{"compound": "InGaZnO4 (amorphous, low density, 5.53 g/cm³)", "system": "O atom (bonded to 2 In, 1 Ga and 1 Zn at 1.86 to 2.23 Å), defect-free, quenched sample 4", "method": "LAK on r2SCAN geometries", "remark": "such values missed their lab check; a learned potential made the glass", "quadrupole coupling C_Q of ¹⁷O [MHz]": -2.39}